Formula, Space group, Case, Theory, net magnetic moment of the simulation cell (spin only) [μ_B], Highest spin moment of any atom [μ_B]
SiO2, "P-1, No. 2", "beryllium at the silicon position (site 1 of 2), site fraction 1/12", DFT-r2SCAN, 2, 0.394
LaTaN2O, "Pmc2_1, No. 26", "neutral tantalum vacancy defect, cell size N_atoms = 40", DFT-r2SCAN, 5, 0.927